{"compound": "a-InGaZnO (In:Ga:Zn = 10:1:1)", "system": "In atom (bonded to 6 O; 3.81 Å from the defect) at interstitial H (charge -1; as H on metal; nearest metals Zn at 1.8 Å, In at 1.9 Å, In at 2.9 Å, In at 3.3 Å and In at 3.4 Å)", "method": "r2SCAN meta-GGA", "remark": "such values missed their lab check, which had only other elements; a learned potential made the glass; the structure isn't a minimum in HSE06; usually not the lowest form at this charge", "quadrupole coupling constant C_Q of ¹¹⁵In [MHz]": 229, "electric-field-gradient (EFG) asymmetry η": 0.88}
{"compound": "amorphous-phase In2O3", "system": "In atom (bonded to 5 O; to 6 O without the defect; 3.97 Å from the defect) at interstitial H (charge -1; as a hydroxyl; nearest metals In at 2.3 Å, In at 2.7 Å, In at 2.7 Å, In at 2.8 Å and In at 3.1 Å)", "method": "LAK on r²SCAN geometries", "remark": "such values missed their lab check, which had only other elements; a learned potential made the glass; it may ionize in a larger cell; metals trap two of the electrons, and in HSE06 such forms are almost never as stable as charge +1; includes a lasting rearrangement of the glass", "quadrupole coupling constant C_Q of ¹¹⁵In [MHz]": -196}
{"compound": "In-Ga-O in the amorphous phase (In:Ga at. ratio 1:5)", "system": "In atom (neighbours O at 2.08, 2.10, 2.18 and 2.20 Å; H at 1.76 Å; nearest metal Ga at 2.98 Å; 1.76 Å from the defect) at interstitial H (charge -1; as H on metal; nearest metals In at 1.8 Å, Ga at 2.5 Å, Ga at 2.7 Å, Ga at 2.9 Å and Ga at 3.0 Å)", "method": "LAK on r²SCAN geometries", "remark": "such values missed their lab check, which had only other elements; a learned potential made the glass; usually not the lowest form at this charge; the sign means little, as η is near 1", "quadrupole coupling constant C_Q of ¹¹⁵In [MHz]": 404, "electric-field-gradient (EFG) asymmetry η": 0.97}
{"compound": "a-InGaZnO (In:Ga:Zn = 1:1:2)", "system": "In atom (bonded to 6 O at 2.05 to 2.26 Å), quenched, defect-free, sample ID 7", "method": "r²SCAN with semicore states", "remark": "such values missed their lab check, which had only other elements; a learned potential made the glass", "quadrupole coupling constant C_Q of ¹¹⁵In [MHz]": 202}
{"compound": "In-Ga-O in the amorphous phase (In:Ga at. ratio 1:1)", "system": "In atom (with a share of the trapped electrons; neighbours O at 2.24, 2.25, 2.29, 2.31 and 2.61 Å; nearest metal Ga at 3.15 Å; 1.74 Å from the defect) at an O vacancy (charge 0; the missing O was bonded to 3 In and 1 Ga; nearest metals In at 1.7 Å, In at 2.0 Å, In at 2.4 Å, Ga at 2.4 Å and Ga at 3.4 Å)", "method": "HSE06 on r²SCAN geometries", "remark": "such values missed their lab check, which had only other elements; a learned potential made the glass", "quadrupole coupling constant C_Q of ¹¹⁵In [MHz]": -59, "electric-field-gradient (EFG) asymmetry η": 0.57}
{"compound": "a-InGaZnO (In:Ga:Zn = 5:1:6)", "system": "In atom (bonded to 5 O; 3.86 Å from the defect) at an O vacancy (charge +2; the missing O was bonded to 3 In and 1 Ga; nearest metals In at 2.4 Å, In at 2.5 Å, Ga at 2.6 Å, In at 2.8 Å and Zn at 3.4 Å)", "method": "LAK on r²SCAN geometries", "remark": "such values missed their lab check, which had only other elements; a learned potential made the glass; the sign means little, as η is near 1", "quadrupole coupling constant C_Q of ¹¹⁵In [MHz]": -247}
{"compound": "In-Ga-O in the amorphous phase (In:Ga at. ratio 1:2)", "system": "In atom (bonded to 6 O; 2.84 Å from the defect) at an O vacancy (charge +2; the missing O was bonded to 1 In and 3 Ga; nearest metals Ga at 1.8 Å, Ga at 2.3 Å, In at 2.8 Å, Ga at 3.2 Å and Ga at 3.5 Å)", "method": "r2SCAN meta-GGA", "remark": "such values missed their lab check, which had only other elements; a learned potential made the glass", "quadrupole coupling constant C_Q of ¹¹⁵In [MHz]": 317, "electric-field-gradient (EFG) asymmetry η": 0.81}
{"compound": "low-density a-InGaZnO4 model with ρ = 5.24 g·cm⁻³", "system": "In atom (with a share of the trapped electrons; neighbours O at 2.12, 2.12, 2.16 and 2.50 Å; nearest metal Zn at 2.69 Å; 1.7 Å from the defect) at an O vacancy with one H 2.5 Å away (charge -1; as H on metal; the missing O was bonded to 2 In and 2 Zn; the metals nearest to the vacant site are In at 1.7 Å, Zn at 1.8 Å, In at 2.1 Å, Zn at 2.3 Å and Ga at 3.4 Å)", "method": "HSE06 on r²SCAN geometries", "remark": "such values missed their lab check, which had only other elements; a learned potential made the glass; it may ionize in a larger cell; metals trap two of the electrons, and in HSE06 such forms are almost never as stable as charge +1", "quadrupole coupling constant C_Q of ¹¹⁵In [MHz]": -334, "electric-field-gradient (EFG) asymmetry η": 0.53}
{"compound": "In-Zn-O in the amorphous phase (In:Zn at. ratio 1:1)", "system": "In atom (bonded to 6 O at 2.10 to 2.28 Å), quenched, defect-free, sample ID 6", "method": "r²SCAN with semicore states", "remark": "such values missed their lab check, which had only other elements; a learned potential made the glass", "quadrupole coupling constant C_Q of ¹¹⁵In [MHz]": 149}
{"compound": "a-InGaZnO (In:Ga:Zn = 1:1:4)", "system": "In atom (with a share of the trapped electrons; neighbours O at 2.11, 2.12 and 2.12 Å; nearest metal In at 2.80 Å; 1.77 Å from the defect) at an O vacancy with one H 3.6 Å away (charge -1; as H on metal; the missing O was bonded to 2 In and 2 Zn; the metals nearest to the vacant site are In at 1.8 Å, In at 2.1 Å, Zn at 2.3 Å, Zn at 2.4 Å and In at 3.5 Å)", "method": "r2SCAN meta-GGA", "remark": "such values missed their lab check, which had only other elements; a learned potential made the glass; it may ionize in a larger cell; metals trap two of the electrons, and in HSE06 such forms are almost never as stable as charge +1; the sign means little, as η is near 1", "quadrupole coupling constant C_Q of ¹¹⁵In [MHz]": -189, "electric-field-gradient (EFG) asymmetry η": 0.95}
{"compound": "a-InGaZnO (In:Ga:Zn = 5:1:3)", "system": "In atom (bonded to 5 O; 3.57 Å from the defect) at interstitial H (charge -1; as a hydroxyl; nearest metals Zn at 2.6 Å, In at 2.6 Å, Ga at 2.6 Å, Zn at 2.6 Å and Ga at 2.7 Å)", "method": "LAK on r²SCAN geometries", "remark": "such values missed their lab check, which had only other elements; a learned potential made the glass; it may ionize in a larger cell; metals trap two of the electrons, and in HSE06 such forms are almost never as stable as charge +1; includes a lasting rearrangement of the glass; the sign means little, as η is near 1", "quadrupole coupling constant C_Q of ¹¹⁵In [MHz]": -221}
{"compound": "amorphous In-Ga-Zn oxide (In:Ga:Zn = 2:3:1)", "system": "In atom (with a share of the trapped electrons; neighbours O at 2.11, 2.21, 2.23, 2.37 and 2.38 Å; nearest metal In at 2.80 Å; 4.42 Å from the defect) at an O vacancy holding one H (charge -1; as H on metal; the missing O was bonded to 3 In and 1 Ga; nearest metals Ga at 2.0 Å, In at 2.3 Å, In at 2.3 Å, In at 2.4 Å and Ga at 2.8 Å)", "method": "LAK on r²SCAN geometries", "remark": "such values missed their lab check, which had only other elements; a learned potential made the glass; it may ionize in a larger cell; metals trap two of the electrons, and in HSE06 such forms are almost never as stable as charge +1; includes a lasting rearrangement of the glass", "quadrupole coupling constant C_Q of ¹¹⁵In [MHz]": -345, "electric-field-gradient (EFG) asymmetry η": 0.26}
{"compound": "a-InGaZnO (In:Ga:Zn = 3:1:1)", "system": "In atom (bonded to 3 O and 2 H; to 5 O without the defect; 1.85 Å from the defect) at an O vacancy holding two H (charge 0; as two H on metals; the missing O was bonded to 2 In and 1 Ga; nearest metals In at 1.8 Å, Ga at 2.0 Å, In at 2.9 Å, Zn at 3.1 Å and In at 3.3 Å)", "method": "LAK on r²SCAN geometries", "remark": "such values missed their lab check, which had only other elements; a learned potential made the glass; includes a lasting rearrangement of the glass", "quadrupole coupling constant C_Q of ¹¹⁵In [MHz]": 370}
{"compound": "In-Ga-O in the amorphous phase (In:Ga at. ratio 2:1)", "system": "In atom (bonded to 6 O; to 7 O without the defect; 2.43 Å from the defect) at an O vacancy holding one H (charge +1; as H on metal; the missing O was bonded to 2 In and 2 Ga; nearest metals Ga at 1.8 Å, In at 2.2 Å, Ga at 2.3 Å, In at 2.4 Å and Ga at 3.4 Å)", "method": "HSE06 on r²SCAN geometries", "remark": "such values missed their lab check, which had only other elements; a learned potential made the glass; the structure isn't a minimum in HSE06", "quadrupole coupling constant C_Q of ¹¹⁵In [MHz]": -286}
{"compound": "In-Zn-O in the amorphous phase (In:Zn at. ratio 5:1)", "system": "In atom (bonded to 6 O; to 5 O without the defect; 3.32 Å from the defect) at an O vacancy holding two H (charge 0; as two H on metals; the missing O was bonded to 3 In; nearest metals In at 2.0 Å, In at 2.1 Å, In at 2.2 Å, In at 3.3 Å and Zn at 3.3 Å)", "method": "LAK on r²SCAN geometries", "remark": "such values missed their lab check, which had only other elements; a learned potential made the glass", "quadrupole coupling constant C_Q of ¹¹⁵In [MHz]": -108}
{"compound": "In-Zn-O in the amorphous phase (In:Zn at. ratio 1:2)", "system": "In atom (neighbours O at 2.10, 2.10, 2.12, 2.23 and 2.24 Å; nearest metal Zn at 2.98 Å; 2.97 Å from the defect) at an O vacancy (charge +2; the missing O was bonded to 2 In and 2 Zn; nearest metals Zn at 2.2 Å, Zn at 2.7 Å, In at 2.8 Å, In at 3.0 Å and Zn at 3.1 Å)", "method": "HSE06 on r²SCAN geometries", "remark": "such values missed their lab check, which had only other elements; a learned potential made the glass", "quadrupole coupling constant C_Q of ¹¹⁵In [MHz]": 332, "electric-field-gradient (EFG) asymmetry η": 0.66}
{"compound": "a-InGaZnO (In:Ga:Zn = 3:2:1)", "system": "In atom (bonded to 5 O; 2.55 Å from the defect) at an O vacancy (charge +2; the missing O was bonded to 2 In, 1 Ga and 1 Zn; nearest metals In at 2.4 Å, In at 2.5 Å, Ga at 2.6 Å, Zn at 2.9 Å and Zn at 3.0 Å)", "method": "HSE06 on r²SCAN geometries", "remark": "such values missed their lab check, which had only other elements; a learned potential made the glass", "quadrupole coupling constant C_Q of ¹¹⁵In [MHz]": -290}
{"compound": "amorphous In-Ga-Zn oxide (In:Ga:Zn = 2:1:3)", "system": "In atom (neighbours O at 2.03, 2.05, 2.11 and 2.12 Å; nearest metal Zn at 3.15 Å; 2.53 Å from the defect) at interstitial H (charge +1; as a hydroxyl; nearest metals In at 2.5 Å, In at 2.7 Å, In at 2.8 Å, Zn at 2.9 Å and Zn at 3.1 Å)", "method": "HSE06 on r²SCAN geometries", "remark": "such values missed their lab check, which had only other elements; a learned potential made the glass", "quadrupole coupling constant C_Q of ¹¹⁵In [MHz]": -172, "electric-field-gradient (EFG) asymmetry η": 0.63}
{"compound": "a-InGaZnO (In:Ga:Zn = 2:1:1)", "system": "In atom (with a share of the trapped electrons; neighbours O at 2.07, 2.12, 2.17, 2.22 and 2.46 Å; nearest metal In at 2.82 Å; 2.6 Å from the defect) at an O vacancy (charge 0; the missing O was bonded to 2 In, 1 Ga and 1 Zn; nearest metals Ga at 2.2 Å, Zn at 2.2 Å, In at 2.3 Å, In at 2.6 Å and In at 3.0 Å)", "method": "HSE06 on r²SCAN geometries", "remark": "such values missed their lab check, which had only other elements; a learned potential made the glass; includes a lasting rearrangement of the glass", "quadrupole coupling constant C_Q of ¹¹⁵In [MHz]": 289, "electric-field-gradient (EFG) asymmetry η": 0.81}
{"compound": "amorphous In-Zn oxide (In:Zn = 2:1)", "system": "In atom (bonded to 5 O; 3.92 Å from the defect) at interstitial H (charge -1; as H on metal; nearest metals In at 1.9 Å, In at 2.0 Å, In at 2.2 Å, In at 3.0 Å and Zn at 3.3 Å)", "method": "HSE06 on r²SCAN geometries", "remark": "such values missed their lab check, which had only other elements; a learned potential made the glass; usually not the lowest form at this charge; includes a lasting rearrangement of the glass", "quadrupole coupling constant C_Q of ¹¹⁵In [MHz]": 193}
{"compound": "In-Ga-O in the amorphous phase (In:Ga at. ratio 3:1)", "system": "In atom (bonded to 5 O; 3.48 Å from the defect) at an O vacancy (charge +2; the missing O was bonded to 2 In and 1 Ga; nearest metals In at 2.3 Å, Ga at 2.3 Å, In at 2.4 Å, Ga at 3.2 Å and In at 3.4 Å)", "method": "r2SCAN meta-GGA", "remark": "such values missed their lab check, which had only other elements; a learned potential made the glass; includes a lasting rearrangement of the glass", "quadrupole coupling constant C_Q of ¹¹⁵In [MHz]": -143, "electric-field-gradient (EFG) asymmetry η": 0.68}
{"compound": "In-Zn-O in the amorphous phase (In:Zn at. ratio 1:5)", "system": "In atom (with a share of the trapped electrons; neighbours O at 2.11, 2.21, 2.21 and 2.57 Å; nearest metal Zn at 2.55 Å; 3.24 Å from the defect) at interstitial H (charge -1; as a hydroxyl; nearest metals Zn at 2.4 Å, Zn at 2.4 Å, Zn at 2.7 Å, Zn at 2.7 Å and Zn at 3.0 Å)", "method": "HSE06 on r²SCAN geometries", "remark": "such values missed their lab check, which had only other elements; a learned potential made the glass; it may ionize in a larger cell; metals trap two of the electrons, and in HSE06 such forms are almost never as stable as charge +1; includes a lasting rearrangement of the glass", "quadrupole coupling constant C_Q of ¹¹⁵In [MHz]": -336, "electric-field-gradient (EFG) asymmetry η": 0.52}
{"compound": "amorphous In-Ga-Zn oxide (In:Ga:Zn = 2:1:2)", "system": "In atom (with a share of the trapped electrons; neighbours O at 2.17, 2.20 and 2.42 Å; nearest metal Ga at 3.08 Å; 2.93 Å from the defect) at interstitial H (charge -1; as a hydroxyl; nearest metals In at 2.6 Å, In at 2.6 Å, Zn at 2.8 Å, In at 2.9 Å and Zn at 3.1 Å)", "method": "LAK on r²SCAN geometries", "remark": "such values missed their lab check, which had only other elements; a learned potential made the glass; it may ionize in a larger cell; metals trap two of the electrons, and in HSE06 such forms are almost never as stable as charge +1", "quadrupole coupling constant C_Q of ¹¹⁵In [MHz]": -305, "electric-field-gradient (EFG) asymmetry η": 0.66}
{"compound": "a-InGaZnO (In:Ga:Zn = 1:4:1)", "system": "In atom (bonded to 5 O; 3.41 Å from the defect) at interstitial H (charge -1; as a hydroxyl; nearest metals Ga at 2.4 Å, In at 2.7 Å, Ga at 3.0 Å, Ga at 3.3 Å and Ga at 3.4 Å)", "method": "HSE06 on r²SCAN geometries", "remark": "such values missed their lab check, which had only other elements; a learned potential made the glass; metals trap two of the electrons, and in HSE06 such forms are almost never as stable as charge +1; includes a lasting rearrangement of the glass", "quadrupole coupling constant C_Q of ¹¹⁵In [MHz]": 171}
{"compound": "a-InGaZnO (In:Ga:Zn = 3:1:2)", "system": "In atom (with a share of the trapped electrons; neighbours O at 2.06, 2.15 and 2.16 Å; nearest metal In at 2.87 Å; 1.28 Å from the defect) at an O vacancy with one H 4.0 Å away (charge -1; as H on metal; the missing O was bonded to 2 In and 2 Zn; the metals nearest to the vacant site are In at 1.3 Å, In at 1.7 Å, In at 2.8 Å, Zn at 3.8 Å and Ga at 3.8 Å)", "method": "HSE06 on r²SCAN geometries", "remark": "such values missed their lab check, which had only other elements; a learned potential made the glass; metals trap two of the electrons, and in HSE06 such forms are almost never as stable as charge +1", "quadrupole coupling constant C_Q of ¹¹⁵In [MHz]": 398, "electric-field-gradient (EFG) asymmetry η": 0.53}